Simulation summary

We ran r2SCAN+rVV10 on the reaction Si-O + NH3 → Si-NH2 + H-O of one molecule with one Si-O bond in normal-density amorphous SiO$_2$ generated by bond switching (single typical site: bond length 1.61 Å, Si under attack with 4 O neighbors, departing O with 2 Si neighbors and a bond angle of 146°) (remark: not checked against measurements; the glass is a bond-switching model; other bonds change too) and found that its energy of the molecule beside the bond before it reacts (relative to the free gas and the empty glass) is -0.11 eV.